First-principles data

compound  symmetry  experiment  theory  formation energy [eV/atom]
tetragonal Ba₄AgPbP  P4/mmm  -  DFT (PBEsol)  -0.60
tetragonal ThW₂O₈  P422  ThW2O8 (phase not stated): formation enthalpy -710.8 kcal/mol  DFT (r2SCAN)  -2.74
rhombohedral CsI₂Br  R3m  -  DFT (r2SCAN)  -1.02
monoclinic CaHg₂Cl₆  C2/m  -  r2SCAN+rVV10  -1.48
rhombohedral Sr₃Pb₄Te₇  R3  -  r2SCAN+rVV10  -1.14
orthorhombic PbMgSe₂  Pmmn  -  rev-vdW-DF2  -0.88
SrMgIn8  P4/m  -  DFT (PBEsol)  -0.15
monoclinic CaCoSi₂O₆  C2/c  -  r2SCAN+U  -2.89
La3HoO4Te2  Amm2  -  DFT (PBEsol)  -3.04
NaCa3SbTe5  Cm  -  DFT (r2SCAN)  -1.34
monoclinic CaZn₄O₅  Cm  -  DFT (r2SCAN)  -1.88
cubic Ti₂ReIn  Fm3̄m  -  DFT (r2SCAN)  -0.28